First-principles data

crystal	space group	system	functional	remark	result
breaking of the silicon-silicon bond in Si(SiH₃)(OH)F-SiH₃ (a molecular model of silicon) by the F⁻ ion in water	-	3 further explicit waters, etchant at 1 mol/L, associative path	ωB97M-V/SMD//B3LYP-D4	this method missed its lab check	electronic energy ΔE of the product complex referenced to the free reactants -183.3 kJ/mol
the gas-phase dissociative electron attachment e⁻ + SiF2(NMe2) → SiF2⁻ + NMe2	-	-	PBE0-D3(BJ)//ωB97X-D3(BJ)	not checked against measurements	thermodynamic energy threshold E_thr at 0 K 1.67 eV
organosilica glass (SiCOH) with equimolar CH3 and Si (model composition Si₂₂C₂₂O₃₃H₆₆)	-	one NH3 molecule, at one cell's lowest site, centred 2.28 Å from the nearest atom of the undisturbed glass, closest contact H to H 2.31 Å, at rest	r²SCAN+rVV10	the glass is a bond-switching model	overall charge on the molecule by Bader partitioning 0.00 e; length of the molecule's longest bond 1.020 Å; largest single-atom displacement of the glass network 0.38 Å; deformation energy of the glass 0.03 eV
gaseous GeH(OMe)3	-	name: trimethoxygermane	ωB97M-V//ωB97X-D3(BJ)	not checked against measurements	IE_v 10.23 eV; adiabatic IP 9.45 eV
(100)-oriented β-ZrF₄ surface	-	reaction Zr* + 4 F* + 4 CH4(g) → Zr vacancy + Zr(CH3)4(g) + 4 HF(g) at a top Zr atom (originally bonded to 6 F), 1.54 nm² cell	ωB97M-V//r²SCAN+rVV10	r2SCAN+rVV10 missed its lab check on which materials etch	overall energy of reaction per atom etched 13.33 eV
W	Im-3m	in tension along [210], other stresses relaxed	r2SCAN	-	Young's modulus E in the linear elastic regime 432 GPa
low-density amorphous InGaZnO₄ (4.75 g/cm³)	-	O atom (bonded to 2 In, 1 Ga and 1 Zn at 1.91 to 2.27 Å), defect-free, quenched sample 4	r²SCAN with semicore states	such values missed their lab check; a learned potential made the glass	¹⁷O quadrupole coupling constant (C_Q) 2.02 MHz
bare m-HfO₂(-111) surface	-	surface Hf atom (bonded to 6 O and H, and to Si of the adsorbate; 0.8 Å below the adsorbate-free surface's top heavy atom) beside reacted Si2H6 (split into SiH3 (on O) and SiH3 (on Hf)), coverage 0.76 per nm²	PBEsol ΔSCF on r²SCAN+rVV10 geometries	its lab check passed, but had no case like this; other products may be lower; less sure for a transition metal in a compound	Hf 4f7/2 chemical shift referenced to the substrate's own Hf 4f7/2 line -0.17 eV